Calculated properties

compound & space group & case & theory & result \\
\hline
(SF$_{3}$)(BF$_{4}$) & P2$_{1}$/m & (101) face & r2SCAN+rVV10 & surface energy 0.16 J/m2 \\
SrCa$_{3}$BiTe$_{3}$ & Pm$\bar{3}$m & - & r2SCAN & shear modulus 15 GPa; Young's modulus 39 GPa \\
RbCuO$_{2}$ & Cmcm & temperature: 300 & r2SCAN+U & lattice thermal conductivity along c at 300 K by the Boltzmann equation in r2SCAN+U 12.64 W/(m K) \\
CdSeS & P213 & - & r2SCAN+rVV10 & net magnetic moment 0.00 μB/atom \\
HfTi$_{3}$Ir$_{4}$GeSb$_{3}$ & P$\bar{4}$m2 & - & r2SCAN & phonon-limited resistivity at 300 K along the best direction in r2SCAN 183.80 μΩ cm; ratio of the highest to the lowest resistivity by direction in r2SCAN 1.52; phonon-limited resistivity at 77 K by Ziman's formula in r2SCAN 29.36 μΩ cm; rise of the phonon-limited resistivity with temperature at 300 K in r2SCAN 0.369 % per K; Drude lifetime of the electrons at 300 K in r2SCAN 7.0 fs; plasma energy in r2SCAN 1.84 eV \\
Hf$_{4}$Ta$_{5}$C$_{6}$ & Cm & - & r2SCAN & bulk modulus 245 GPa \\
TlGe2Te3 & Imm2 & (101) surface & r2SCAN & surface energy 0.15 J/m2 \\
SrTiPd$_{2}$Bi$_{2}$ & I$\bar{4}$2d & - & r2SCAN & density 8.73 g/cm³; energy above competing phases 96 meV/atom; cohesive energy 3.79 eV/atom \\
NaLi$_{3}$Mg$_{2}$Cd$_{2}$Bi$_{4}$ & P$\bar{4}$2m & - & r2SCAN+rVV10 & shear modulus 22 GPa; Young's modulus 54 GPa \\
TlPbBi$_{2}$NiNb$_{3}$O$_{13}$ & P1 & - & r2SCAN & largest atomic moment 1.64 μB; magnetisation 0.00 T; lead of parallel spins over the best other order -5 meV per magnetic atom \\
SrCdSeS & R3m & (10$\bar{1}$7) face & r2SCAN+rVV10 & surface energy 0.62 J/m2 \\
SnS2 & Fd-3m & (100) surface & r2SCAN+rVV10 & surface energy 0.52 J/m2 \\
PaCoGe & F$\bar{4}$3m & temperature: 900, bands: hse06, carriers: holes, doping: 19 & strained cells' stresses (r2SCAN) & longitudinal modulus, as AMSET was given it 229 GPa \\
Be$_{5}$PoTe$_{4}$ & I$\bar{4}$m2 & - & r2SCAN+rVV10 & bulk modulus 59 GPa \\
BaMgSiS$_{4}$ & Ama2 & - & HSE06 & computed band gap 4.36 eV \\
FeGaBP$_{3}$O$_{12}$ & P6$_{3}$ & - & r2SCAN+U & density 3.43 g/cm³; energy above competing phases 9 meV/atom \\
CoTiN2 & I-42d & - & r2SCAN & bulk modulus 167 GPa \\
Fe$_{2}$HfGe & Fm$\bar{3}$m & - & r2SCAN+rVV10 & bulk modulus 221 GPa \\
VPt$_{3}$ & P6$_{3}$/mmc & (20$\bar{2}$1) face & r2SCAN & work function 5.06 eV \\
Ag$_{3}$CdGa$_{2}$ & P$\bar{6}$2m & - & r2SCAN & computed band gap 0.00 eV \\
Ti$_{2}$GeO$_{6}$ & I4$_{1}$/amd & gap: G0W0 & the Bethe-Salpeter equation (on r2SCAN's bands, from G0W0's gap) & computed photon energy of the first bright exciton (counted from G0W0's gap) 4.06 eV \\
Ag$_{3}$InGa$_{2}$Se$_{6}$ & I$\bar{4}$ & - & derived from AMSET without the carriers' screening of phonons (r2SCAN's bands fitted to HSE06's, with spin-orbit coupling), and from the phonons' Boltzmann equation (r2SCAN+rVV10) & peak figure of merit with electrons at 600 K for the lattice scaled from 300 K 0.69 \\
HgTe$_{3}$ & Im$\bar{3}$m & - & r2SCAN+rVV10 & density 8.14 g/cm³; energy above competing phases 36 meV/atom; cohesive energy 2.11 eV/atom; states at Fermi level 0.33 per eV per atom \\
IrGeP & Pmn2$_{1}$ & - & r2SCAN & density 10.29 g/cm³; cohesive energy 5.33 eV/atom \\
NaAgTiSe$_{3}$ & P$\bar{3}$1m & - & HSE06 & computed least direct gap 1.46 eV \\
W$_{15}$Te$_{6}$Se$_{10}$S$_{14}$ & P3 & - & an independent-particle absorption spectrum (r2SCAN, shifted to HSE06's gap) & computed height of the onset of absorption above the band gap 0.00 eV; birefringence at 589 nm 1.158; refractive index at 589 nm 4.28 \\
GaGeSe & P$\bar{3}$m1 & - & HSE06 & least vertical distance from the electrons' band to the next, near its edge, in HSE06, up to 5 eV 1.05 eV; mean electron mass within the layers in HSE06 0.14 mₑ \\
KBeCl$_{2}$F & Pnma & - & r2SCAN & formation energy -2.46 eV/atom \\
MgAl$_{4}$HfN$_{6}$ & Cm & - & r2SCAN & hydrostatic piezoelectric coefficient 3.7 pC/N; largest piezoelectric shear coefficient 14.9 pC/N; largest coupling of a shear thickness vibration 16.7 % \\
LaHfN$_{2}$ & R$\bar{3}$m & - & r2SCAN & volume 14.3 Å³/atom \\
Mo$_{2}$Si & Fddd & - & r2SCAN & formation energy -0.33 eV/atom \\
Ba$_{2}$GeO$_{4}$ & Pnma & - & r2SCANh & electronic permittivity 3.36; lowest optical vibration at Γ 7 cm⁻¹; highest vibration at Γ, with the longitudinal shift 817 cm⁻¹ \\